- ordered In0.5Al0.5Te (space group R-3m, No. 166), -2.4% [11-20] uniaxial strain: PBE mean transverse strain 0.842 %
- beta-divanadium nitride, -1% [11-20] uniaxial strain: PBEsol mean transverse strain 0.288 %
- delafossite CoO2Pd, -1.5% [1-100] uniaxial strain: PBEsol mean transverse strain 0.406 %
- β-trisilicon tetranitride (space group P63/m, No. 176), +1% [0001] uniaxial strain: PBEsol mean transverse strain -0.188 %
- Cd2SSe (space group P4/mmm), +0.8% uniaxial strain along [001]: PBEsol mean transverse strain -0.199 %
- Cd2Hg3MgSe6 (space group P3m1, No. 156), +3% [1-100] uniaxial strain: PBEsol mean transverse strain -1.112 %
- CaMoO6Ti (space group P312, No. 149), +2% [0001] uniaxial strain: r²SCAN mean transverse strain -0.304 %
- Co3Ge2 (space group P-6m2, No. 187), -0.75% [0001] uniaxial strain: PBEsol mean transverse strain 0.162 %